First-principles data

Y-Cu-Ga compound Y₅Cu₄Ga (P4/mmm), Si-on-Ga substitution, 1 in 4 by optPBE-vdW → density of states within about 0.4 eV of the Fermi level 0.756 states/eV per atom